{"compound": "aqueous oxidation of the Si-Si bond of SiH3-SiH3 (a cluster model of silicon) by peracetic acid with HF", "system": "3 further explicit waters, etchant at 1 mol/L, its parts already together, one-step oxidation", "method": "PBE0-D3(BJ)/SMD//B3LYP-D4", "remark": "this method missed its lab check", "ΔG of the reactant complex vs. separated reactants (25 °C) [kJ/mol]": 26.2}
{"compound": "the aqueous cleavage of the Si-Si bond of SiH(SiH3)(OH)-SiH3 (a cluster model of silicon) by NH2O⁻", "system": "3 further explicit waters, etchant at 1 mol/L, associative path", "method": "LC-ωPBE-D3(BJ)/SMD//B3LYP-D4", "remark": "this method missed its lab check", "ΔG of the reactant complex vs. separated reactants (25 °C) [kJ/mol]": -13.8, "G(TS1) − G(separated reactants) for Si–O bond formation with H transfer at 25 °C [kJ/mol]": 15.0, "G(first intermediate, adduct) − G(separated reactants) at 25 °C [kJ/mol]": -8.3, "G_rel of the second TS (Si–Si bond rupture, 25 °C, zero at the isolated reactants) [kJ/mol]": 33.3, "Gibbs free energy of the second intermediate (bond cleaved, new group on the central atom) relative to the separated reactants at 25 °C [kJ/mol]": 13.7, "ΔG(TS3, H transfer) vs. separated reactants at 25 °C [kJ/mol]": 11.9}
{"compound": "the aqueous oxidation of the Ge-H bond of GeH2(SiH3)-H (a cluster model of SiGe) by H2O2 with HCl", "system": "3 further explicit waters, etchant at 1 mol/L, its parts already together, one-step oxidation", "method": "PBE0-D3(BJ)/SMD//B3LYP-D4", "remark": "this method missed its lab check", "ΔG of the reactant complex vs. separated reactants (25 °C) [kJ/mol]": 24.9, "Gibbs free energy of the transition state (Ge–O and H–O formation, Ge–H and O–O cleavage) relative to the separated reactants at 25 °C [kJ/mol]": 106.3, "free energy of the product complex with respect to the isolated reactants at 25 °C [kJ/mol]": -350.0}
{"compound": "aqueous oxidation of the Si-B bond of SiH2(OH)-BH3⁻ (a cluster model of boron-doped silicon) by H2O2 with HF", "system": "3 further explicit waters, etchant at 1 mol/L, its parts already together, one-step oxidation", "method": "r2SCAN-D4/SMD//B3LYP-D4", "remark": "this method missed its lab check", "ΔG of the reactant complex vs. separated reactants (25 °C) [kJ/mol]": 8.5, "activation Gibbs energy ΔG‡ with respect to separated reactants, Si–O and B–O bonds forming, Si–B and O–O bonds breaking, H transfer, 25 °C [kJ/mol]": 67.1, "free energy of the product complex with respect to the isolated reactants at 25 °C [kJ/mol]": -473.2}
{"compound": "Ge-Ge bond oxidation of Ge(OH)3-GeH3 (germanium cluster model) by H2O2 with NH3 in aqueous solution", "system": "3 further explicit waters, etchant at 1 mol/L, its parts already together, multistep oxidation", "method": "LC-ωPBE-D3(BJ)/SMD//B3LYP-D4", "remark": "this method missed its lab check", "ΔG of the reactant complex vs. separated reactants (25 °C) [kJ/mol]": 25.1, "G(TS1) − G(separated reactants) for Ge–O bond formation with H transfer at 25 °C [kJ/mol]": 45.2, "free energy of the adduct intermediate relative to the isolated reactants at 25 °C [kJ/mol]": 42.9, "relative free energy ΔG of transition state 2 (2 H transfers accompanying Ge–O formation and rupture of Ge–Ge and O–O) at 25 °C with the separated reactants taken as zero [kJ/mol]": 131.3, "free energy of the product complex with respect to the isolated reactants at 25 °C [kJ/mol]": -339.6}
{"compound": "the aqueous cleavage of the Sn-O bond of Sn(OH)2F-OSn(OH)3 (a cluster model of SnO2) by H3PO4", "system": "3 further explicit waters, etchant at 1 mol/L, a path on which the metal first binds the new group", "method": "r2SCAN-D4/SMD//B3LYP-D4", "remark": "this method missed its lab check; includes the metal's uptake of water; the metal may hold too few waters; forms with a further bridge, which can be much lower, were left out", "ΔG of the reactant complex vs. separated reactants (25 °C) [kJ/mol]": -108.7, "G(TS1) − G(separated reactants) for Sn–O bond formation with H transfer at 25 °C [kJ/mol]": -99.6, "G_rel of the intermediate after coordination of a new non-water ligand to the metal and before bond cleavage (25 °C, reference: separated reactants) [kJ/mol]": -148.9, "free energy of the product complex with respect to the isolated reactants at 25 °C [kJ/mol]": -119.9}
{"compound": "the aqueous cleavage of the Si-Si bond of Si(SiH3)F2-SiH3 (a cluster model of silicon) by water", "system": "1 further explicit water, in pure water, direct path with no adduct", "method": "ωB97M-V/SMD//B3LYP-D4", "remark": "this method missed its lab check", "ΔG of the reactant complex vs. separated reactants (25 °C) [kJ/mol]": 17.2, "relative free energy of the transition state with respect to the separated reactants, Si-O forms, Si-Si breaks and H transfers, 25 °C [kJ/mol]": 107.1, "free energy of the product complex with respect to the isolated reactants at 25 °C [kJ/mol]": -105.7}
{"compound": "aqueous reaction in which the HO2⁻ anion oxidizes the silicon–germanium bond of the SiGe model cluster SiF3-Ge(SiH3)3", "system": "3 further explicit waters, etchant at 1 mol/L, multistep oxidation", "method": "LC-ωPBE-D3(BJ)/SMD//B3LYP-D4", "remark": "this method missed its lab check", "ΔG of the reactant complex vs. separated reactants (25 °C) [kJ/mol]": 21.1, "free energy of the adduct intermediate relative to the isolated reactants at 25 °C [kJ/mol]": -54.4, "Gibbs energy at 25 °C of the 2nd TS (forming bond Ge–O, breaking bonds Si–Ge and O–O, one hydrogen transfer) minus that of the separated reactants [kJ/mol]": 4.9, "free energy of the product complex with respect to the isolated reactants at 25 °C [kJ/mol]": -503.1}
{"compound": "H2SO5-mediated Si–Si oxidation in water at the SiHF-Si edge unit of a Si(100) cluster model (ten-atom Si cage, dangling bonds saturated with hydrogen)", "system": "3 further explicit waters, etchant at 1 mol/L, its parts already together, multistep oxidation", "method": "ωB97M-V/SMD//B3LYP-D4", "remark": "this method missed its lab check", "ΔG of the reactant complex vs. separated reactants (25 °C) [kJ/mol]": 26.2, "G(TS1) − G(separated reactants) for Si–O bond formation with H transfer at 25 °C [kJ/mol]": 82.1, "free energy of the adduct intermediate relative to the isolated reactants at 25 °C [kJ/mol]": 72.9, "G(TS2) − G(separated reactants) for Si–O bond making, Si–Si and O–O bond breaking and H transfer at 25 °C [kJ/mol]": 91.3, "free energy of the product complex with respect to the isolated reactants at 25 °C [kJ/mol]": -481.5}
{"compound": "H2O attack on the Si–Si bond of the silicon model cluster SiH3–SiH3 in aqueous solution", "system": "6 further explicit waters, in pure water, associative path", "method": "LC-ωPBE-D3(BJ)/SMD//B3LYP-D4", "remark": "this method missed its lab check", "ΔG of the reactant complex vs. separated reactants (25 °C) [kJ/mol]": 21.3, "Gibbs free energy of the first transition state (Si-O bond formation and 2 H transfers) relative to the separated reactants at 25 °C [kJ/mol]": 108.1, "G(first intermediate, adduct) − G(separated reactants) at 25 °C [kJ/mol]": 103.3, "G_rel of the second TS (Si–Si bond rupture, 25 °C, zero at the isolated reactants) [kJ/mol]": 130.4, "Gibbs free energy of the second intermediate (bond cleaved, new group on the central atom) relative to the separated reactants at 25 °C [kJ/mol]": 115.4, "ΔG(TS3, H transfer) vs. separated reactants at 25 °C [kJ/mol]": 113.5}
{"compound": "etch reaction of SiH(SiH3)(OH)-SiH3 with NH4⁺/F⁻ (silicon cluster model, Si-Si bond breaking, aqueous)", "system": "3 further explicit waters, etchant at 1 mol/L, its parts already together, associative path", "method": "PBE0-D3(BJ)/SMD//B3LYP-D4", "remark": "this method missed its lab check", "ΔG of the reactant complex vs. separated reactants (25 °C) [kJ/mol]": 12.0, "ΔG of TS1 for Si-F bond formation at 25 °C with respect to the separate reactants [kJ/mol]": 44.9, "G(first intermediate, adduct) − G(separated reactants) at 25 °C [kJ/mol]": 34.8, "G_rel of the second TS (Si–Si bond rupture, 25 °C, zero at the isolated reactants) [kJ/mol]": 62.2, "Gibbs free energy of the second intermediate (bond cleaved, new group on the central atom) relative to the separated reactants at 25 °C [kJ/mol]": 57.3, "ΔG(TS3, H transfer) vs. separated reactants at 25 °C [kJ/mol]": 49.7}
{"compound": "gallium–oxygen bond rupture by H2O2 in water, with the oxygen–oxygen bond preserved, for the Ga(OH)2(H2O)–OSi(OH)3 cluster representing gallium silicate", "system": "3 further explicit waters, etchant at 1 mol/L, a path on which the metal first binds the new group", "method": "ωB97M-V/C-PCM//B3LYP-D4", "remark": "this method missed its lab check; includes the metal's uptake of water; the metal may hold too few waters; forms with a further bridge, which can be much lower, were left out", "ΔG of the reactant complex vs. separated reactants (25 °C) [kJ/mol]": -7.8, "ΔG of TS1 for Ga-O bond formation at 25 °C with respect to the separate reactants [kJ/mol]": 2.6, "Gibbs energy change at 25 °C from the separated reactants to the first intermediate (bond uncleaved, metal bearing a new group other than water) [kJ/mol]": -4.3, "TS2 free energy vs. free reactants (2 H transfers, 25 °C) [kJ/mol]": 13.9, "Gibbs energy of the 2nd intermediate with respect to the infinitely separated reactants at 25 °C (bond retained, new group other than water coordinated to the metal) [kJ/mol]": -4.5, "Gibbs free energy of TS3 (2 H transfers) relative to the separated reactants at 25 °C [kJ/mol]": 26.4}
{"compound": "the aqueous cleavage of the Si-Si bond of SiH(SiH3)2-SiH3 (a cluster model of silicon) by F⁻", "system": "1 further explicit water, etchant at 1 mol/L, associative path", "method": "PBE0-D3(BJ)/SMD//B3LYP-D4", "remark": "this method missed its lab check; with so few waters the separated reactants lie too high, so the etchant seems too reactive", "ΔG of the reactant complex vs. separated reactants (25 °C) [kJ/mol]": 26.4, "G(first intermediate, adduct) − G(separated reactants) at 25 °C [kJ/mol]": 19.1, "G_rel of the second TS (Si–Si bond rupture, 25 °C, zero at the isolated reactants) [kJ/mol]": 84.7, "Gibbs free energy of the second intermediate (bond cleaved, new group on the central atom) relative to the separated reactants at 25 °C [kJ/mol]": 69.0, "free energy of the third transition state (Si–O bond forming, hydrogen transfer) with respect to the isolated reactants at 25 °C [kJ/mol]": 81.4, "free energy of the product complex with respect to the isolated reactants at 25 °C [kJ/mol]": -18.1}
{"compound": "aqueous cleavage of the Si-N bond of Si(OPO(OH)2)(OH)2-NHSiH3 (a cluster model of nitride in phosphoric acid) by H3PO4 with H3O⁺", "system": "3 further explicit waters, etchant at 1 mol/L, its parts already together, associative path", "method": "ωB97M-V/SMD//B3LYP-D4", "remark": "this method missed its lab check", "ΔG of the reactant complex vs. separated reactants (25 °C) [kJ/mol]": -0.8, "G(TS1) − G(separated reactants) for Si–O bond formation with H transfer at 25 °C [kJ/mol]": 13.6, "free energy of the adduct intermediate relative to the isolated reactants at 25 °C [kJ/mol]": -17.6, "Gibbs free energy change ΔG on going from the separated reactants to the second TS (Si–N scission) at 25 °C [kJ/mol]": 11.0, "free energy of the product complex with respect to the isolated reactants at 25 °C [kJ/mol]": -69.8}
{"compound": "aqueous reaction in which the HO2⁻ anion oxidizes the silicon–germanium bond of the SiGe model cluster SiH2(GeH3)-GeH3", "system": "2 further explicit waters, etchant at 1 mol/L, multistep oxidation", "method": "r2SCAN-D4/SMD//B3LYP-D4", "remark": "this method missed its lab check", "ΔG of the reactant complex vs. separated reactants (25 °C) [kJ/mol]": 31.2, "ΔG of TS1 for Si-O bond formation at 25 °C with respect to the separate reactants [kJ/mol]": 32.6, "free energy of the adduct intermediate relative to the isolated reactants at 25 °C [kJ/mol]": 14.5, "Gibbs energy at 25 °C of the 2nd TS (forming bond Ge–O, breaking bonds Si–Ge and O–O, one hydrogen transfer) minus that of the separated reactants [kJ/mol]": 21.4, "free energy of the product complex with respect to the isolated reactants at 25 °C [kJ/mol]": -400.7}
{"compound": "HF-mediated Si–O bond scission in aqueous SiF3-OHf(OH)3 (a molecular model of hafnium silicate)", "system": "3 further explicit waters, etchant at 1 mol/L, associative path", "method": "PBE0-D3(BJ)/SMD//B3LYP-D4", "remark": "this method missed its lab check; includes the metal's uptake of water; the metal may hold too few waters; forms with a further bridge, which can be much lower, were left out", "ΔG of the reactant complex vs. separated reactants (25 °C) [kJ/mol]": -41.0, "ΔG of TS1 for Si-F bond formation at 25 °C with respect to the separate reactants [kJ/mol]": -26.2, "G(first intermediate, adduct) − G(separated reactants) at 25 °C [kJ/mol]": -50.0, "TS2 free energy vs. free reactants (2 H transfers, 25 °C) [kJ/mol]": -12.3, "Gibbs free energy change from the separated reactants to the second intermediate, an adduct, at 25 °C [kJ/mol]": -28.2, "free energy of the Si–O bond-forming transition state TS3 relative to the isolated reactants at 25 °C [kJ/mol]": -11.0}
{"compound": "attack of HF2⁻, accompanied by NH4⁺, that cleaves the Ge–Si bond of GeH(OH)2-SiH3 (a molecular model of SiGe) in water", "system": "3 further explicit waters, etchant at 1 mol/L, its parts already together, associative path", "method": "PBE0-D3(BJ)/SMD//B3LYP-D4", "remark": "this method missed its lab check", "ΔG of the reactant complex vs. separated reactants (25 °C) [kJ/mol]": 10.8, "G(first intermediate, adduct) − G(separated reactants) at 25 °C [kJ/mol]": 34.2, "Gibbs free energy change ΔG on going from the separated reactants to the second TS (Ge–Si scission) at 25 °C [kJ/mol]": 146.9, "Gibbs free energy of the second intermediate (bond cleaved, new group on the central atom) relative to the separated reactants at 25 °C [kJ/mol]": 132.5, "Gibbs free energy of TS3 (2 H transfers) relative to the separated reactants at 25 °C [kJ/mol]": 131.9, "free energy of the product complex with respect to the isolated reactants at 25 °C [kJ/mol]": -10.5}
{"compound": "Si–N bond cleavage in the silicon nitride cluster model Si(NH2)2(OH)-N(SiH3)2 by HF with HCl in aqueous solution", "system": "3 further explicit waters, etchant at 1 mol/L, its parts already together, associative path", "method": "r2SCAN-D4/SMD//B3LYP-D4", "remark": "this method missed its lab check", "ΔG of the reactant complex vs. separated reactants (25 °C) [kJ/mol]": -24.5, "G(TS1) − G(separated reactants) for Si–F bond formation with H transfer at 25 °C [kJ/mol]": -10.2, "G(first intermediate, adduct) − G(separated reactants) at 25 °C [kJ/mol]": -44.1, "Gibbs free energy change from the separated reactants to the second intermediate, an adduct, at 25 °C [kJ/mol]": -94.3, "free energy of the Si–O bond-forming transition state TS3 relative to the isolated reactants at 25 °C [kJ/mol]": -82.6, "Gibbs energy ΔG at 25 °C of the third intermediate (an adduct) referenced to infinitely separated reactants [kJ/mol]": -100.4}
{"compound": "Si–O bond cleavage in water of the SiON model cluster Si(NH2)(OH)2–OSiH3 by F⁻ accompanied by NH4⁺", "system": "3 further explicit waters, etchant at 1 mol/L, its parts already together, associative path", "method": "r2SCAN-D4/SMD//B3LYP-D4", "remark": "this method missed its lab check", "ΔG of the reactant complex vs. separated reactants (25 °C) [kJ/mol]": 6.6, "ΔG of TS1 for Si-F bond formation at 25 °C with respect to the separate reactants [kJ/mol]": 29.4, "free energy of the adduct intermediate relative to the isolated reactants at 25 °C [kJ/mol]": 19.0, "Gibbs free energy change ΔG on going from the separated reactants to the second TS (Si–O scission) at 25 °C [kJ/mol]": 49.4, "free energy of the product complex with respect to the isolated reactants at 25 °C [kJ/mol]": -12.0}
{"compound": "aqueous cleavage of the Si-As bond of SiF3-AsH2 (a cluster model of arsenic-doped silicon) by water", "system": "3 further explicit waters, in pure water, associative path", "method": "ωB97M-V/C-PCM//B3LYP-D4", "remark": "this method missed its lab check", "ΔG of the reactant complex vs. separated reactants (25 °C) [kJ/mol]": 29.4, "G(first intermediate, adduct) − G(separated reactants) at 25 °C [kJ/mol]": 19.8, "Gibbs free energy change from the separated reactants to the second intermediate, an adduct, at 25 °C [kJ/mol]": 27.1, "relative Gibbs energy of transition state 3 (Si-As cleavage and 2 H transfers, separated reactants = 0, 25 °C) [kJ/mol]": 57.8, "free energy of the product complex with respect to the isolated reactants at 25 °C [kJ/mol]": -47.1}
{"compound": "F⁻-induced Si–Ge bond scission in the SiGe model cluster Si(GeH3)(OH)F-GeH3 in water", "system": "3 further explicit waters, etchant at 1 mol/L, associative path", "method": "r2SCAN-D4/SMD//B3LYP-D4", "remark": "this method missed its lab check", "ΔG of the reactant complex vs. separated reactants (25 °C) [kJ/mol]": 11.0, "G(first intermediate, adduct) − G(separated reactants) at 25 °C [kJ/mol]": 0.6, "Gibbs free energy change ΔG on going from the separated reactants to the second TS (Si–Ge scission) at 25 °C [kJ/mol]": 23.6, "Gibbs free energy of the second intermediate (bond cleaved, new group on the central atom) relative to the separated reactants at 25 °C [kJ/mol]": 7.4, "ΔG(TS3, H transfer) vs. separated reactants at 25 °C [kJ/mol]": 2.4, "free energy of the product complex with respect to the isolated reactants at 25 °C [kJ/mol]": -91.3}
{"compound": "H3PO4-mediated Si–N bond cleavage in the Si(OH)3-N(SiH3)2 cluster model of SiN_x in water", "system": "3 further explicit waters, etchant at 1 mol/L, associative path", "method": "ωB97M-V/C-PCM//B3LYP-D4", "remark": "this method missed its lab check", "ΔG of the reactant complex vs. separated reactants (25 °C) [kJ/mol]": 8.7}
{"compound": "the aqueous cleavage of the Si-Si bond of SiH2(OH)-SiH3 (a cluster model of silicon) by HF with H3O⁺", "system": "3 further explicit waters, etchant at 1 mol/L, its parts already together, associative path", "method": "ωB97M-V/C-PCM//B3LYP-D4", "remark": "this method missed its lab check", "ΔG of the reactant complex vs. separated reactants (25 °C) [kJ/mol]": 31.7, "Gibbs free energy of the first transition state (Si-F bond formation and 3 H transfers) relative to the separated reactants at 25 °C [kJ/mol]": 51.4, "free energy of the adduct intermediate relative to the isolated reactants at 25 °C [kJ/mol]": 13.8, "TS2 free energy relative to the sum of the isolated reactants (Si-Si breaking, transfer of 3 H, T = 25 °C) [kJ/mol]": 121.3, "free energy of the product complex with respect to the isolated reactants at 25 °C [kJ/mol]": -107.0}
{"compound": "breaking of the Si-O bond in a cluster model of SiO2, Si(OH)3-OSi(OH)3, on reaction with HF in the aqueous phase", "system": "6 further explicit waters, etchant at 1 mol/L, associative path", "method": "r2SCAN-D4/SMD//B3LYP-D4", "remark": "this method missed its lab check", "ΔG of the reactant complex vs. separated reactants (25 °C) [kJ/mol]": -5.3, "ΔG of TS1 for Si-F bond formation at 25 °C with respect to the separate reactants [kJ/mol]": 32.1, "G(first intermediate, adduct) − G(separated reactants) at 25 °C [kJ/mol]": 14.9, "relative free energy of the second transition structure (H transfer) at 25 °C, with the sum of the isolated reactants set to zero [kJ/mol]": 21.2, "Gibbs free energy change from the separated reactants to the second intermediate, an adduct, at 25 °C [kJ/mol]": 24.1, "ΔG(TS3, Si–O cleavage) vs. separated reactants at 25 °C [kJ/mol]": 29.7}
{"compound": "HF2⁻ cleavage of Si-O in Si(CH2OH)(OH)2-OSiH3(aq), a cluster model of a low-κ film or a silane monolayer", "system": "3 further explicit waters, etchant at 1 mol/L, associative path", "method": "PBE0-D3(BJ)/SMD//B3LYP-D4", "remark": "this method missed its lab check", "ΔG of the reactant complex vs. separated reactants (25 °C) [kJ/mol]": 5.4, "ΔG of TS1 for Si-F bond formation at 25 °C with respect to the separate reactants [kJ/mol]": 41.2, "free energy of the adduct intermediate relative to the isolated reactants at 25 °C [kJ/mol]": 29.1, "ΔG‡ of the second TS (Si–O scission with H transfer, 25 °C) measured from the separated reactants [kJ/mol]": 45.7, "free energy of the product complex with respect to the isolated reactants at 25 °C [kJ/mol]": 10.3}
{"compound": "combined attack of HF and H3O⁺ on an AlF2(H2O)-NHAl(OH)2(H2O) cluster representing AlN with Al–N bond rupture in aqueous medium", "system": "3 further explicit waters, etchant at 1 mol/L, its parts already together, a path on which the metal first binds the new group", "method": "LC-ωPBE-D3(BJ)/SMD//B3LYP-D4", "remark": "this method missed its lab check; includes the metal's uptake of water; the metal may hold too few waters; forms with a further bridge, which can be much lower, were left out", "ΔG of the reactant complex vs. separated reactants (25 °C) [kJ/mol]": -55.6, "G(TS1) − G(separated reactants) for Al–F bond formation with H transfer at 25 °C [kJ/mol]": -44.7, "G_rel of the intermediate after coordination of a new non-water ligand to the metal and before bond cleavage (25 °C, reference: separated reactants) [kJ/mol]": -74.1, "Gibbs free energy change ΔG on going from the separated reactants to the second TS (Al–N scission) at 25 °C [kJ/mol]": -20.2, "free energy of the product complex with respect to the isolated reactants at 25 °C [kJ/mol]": -129.5}
{"compound": "the aqueous cleavage of the Si-Cl bond of Si(SiH3)3-Cl (a cluster model of silicon after a halogen's etch) by HF", "system": "1 further explicit water, etchant at 1 mol/L, associative path", "method": "r2SCAN-D4/SMD//B3LYP-D4", "remark": "this method missed its lab check", "ΔG of the reactant complex vs. separated reactants (25 °C) [kJ/mol]": 32.5, "free energy of the adduct intermediate relative to the isolated reactants at 25 °C [kJ/mol]": 45.6, "free energy of the product complex with respect to the isolated reactants at 25 °C [kJ/mol]": 24.4}
{"compound": "the aqueous cleavage of the Si-C bond of Si(OH)3-CH2Si(OH)3 (a cluster model of SiC or SiCO) by HF", "system": "3 further explicit waters, etchant at 1 mol/L, associative path", "method": "ωB97M-V/C-PCM//B3LYP-D4", "remark": "this method missed its lab check", "ΔG of the reactant complex vs. separated reactants (25 °C) [kJ/mol]": 30.7, "G(TS1) − G(separated reactants) for Si–F bond formation with H transfer at 25 °C [kJ/mol]": 80.0, "free energy of the adduct intermediate relative to the isolated reactants at 25 °C [kJ/mol]": 67.7, "Gibbs free energy of TS2 (Si–C bond cleavage with 3 H transfers) relative to the separated reactants at 25 °C [kJ/mol]": 149.6, "free energy of the product complex with respect to the isolated reactants at 25 °C [kJ/mol]": -92.0}
{"compound": "aqueous cleavage of the Si-O bond of Si(OH)2-O in the ring Si(OH)2O(SiH2O)3 (a cluster model of SiO2) by F⁻ with NH4⁺", "system": "3 further explicit waters, etchant at 1 mol/L, its parts already together, associative path", "method": "ωB97M-V/C-PCM//B3LYP-D4", "remark": "this method missed its lab check", "ΔG of the reactant complex vs. separated reactants (25 °C) [kJ/mol]": 15.7, "ΔG of TS1 for Si-F bond formation at 25 °C with respect to the separate reactants [kJ/mol]": 42.5, "free energy of the adduct intermediate relative to the isolated reactants at 25 °C [kJ/mol]": 20.3, "Gibbs free energy change ΔG on going from the separated reactants to the second TS (Si–O scission) at 25 °C [kJ/mol]": 61.2, "free energy of the product complex with respect to the isolated reactants at 25 °C [kJ/mol]": 27.3}
{"compound": "aqueous cleavage of the Si-O bond of Si-OH at a bridgehead of the cage Si(OSiH2O)3SiH (a cluster model of SiO2) by H3PO4", "system": "3 further explicit waters, etchant at 1 mol/L, associative path", "method": "PBE0-D3(BJ)/SMD//B3LYP-D4", "remark": "this method missed its lab check", "ΔG of the reactant complex vs. separated reactants (25 °C) [kJ/mol]": 16.6, "ΔG of TS1 for Si-O bond formation at 25 °C with respect to the separate reactants [kJ/mol]": 62.0, "G(first intermediate, adduct) − G(separated reactants) at 25 °C [kJ/mol]": 51.2, "Gibbs free energy change from the separated reactants to the second intermediate, an adduct, at 25 °C [kJ/mol]": 60.3, "ΔG(TS3, Si–O cleavage) vs. separated reactants at 25 °C [kJ/mol]": 64.4, "free energy of the product complex with respect to the isolated reactants at 25 °C [kJ/mol]": 12.1}
{"compound": "water-induced In–P bond scission in aqueous In(OH)2(H2O)-PH2 (a molecular model of InP)", "system": "6 further explicit waters, in pure water, hydrolysis", "method": "PBE0-D3(BJ)/SMD//B3LYP-D4", "remark": "this method missed its lab check; includes the metal's uptake of water; the metal may hold too few waters", "ΔG of the reactant complex vs. separated reactants (25 °C) [kJ/mol]": -24.1, "Gibbs free energy of the first transition state (H transfer) relative to the separated reactants at 25 °C [kJ/mol]": 55.2, "G(intermediate) − G(separated reactants) at 25 °C (bond intact, no new metal-bound group other than water) [kJ/mol]": 13.3, "free energy of the product complex with respect to the isolated reactants at 25 °C [kJ/mol]": 16.5}
{"compound": "Si–H bond-breaking reaction of the model silicon cluster Si(SiH3)3-H with OH⁻ in water", "system": "2 further explicit waters, etchant at 1 mol/L, associative path", "method": "ωB97M-V/SMD//B3LYP-D4", "remark": "this method missed its lab check", "ΔG of the reactant complex vs. separated reactants (25 °C) [kJ/mol]": 30.8, "ΔG of TS1 for Si-O bond formation at 25 °C with respect to the separate reactants [kJ/mol]": 37.8, "G(first intermediate, adduct) − G(separated reactants) at 25 °C [kJ/mol]": 18.9, "Gibbs free energy change ΔG on going from the separated reactants to the second TS (Si–H scission) at 25 °C [kJ/mol]": 64.7, "Gibbs free energy of the second intermediate (bond cleaved, new group on the central atom) relative to the separated reactants at 25 °C [kJ/mol]": 52.1, "free energy of the product complex with respect to the isolated reactants at 25 °C [kJ/mol]": -51.2}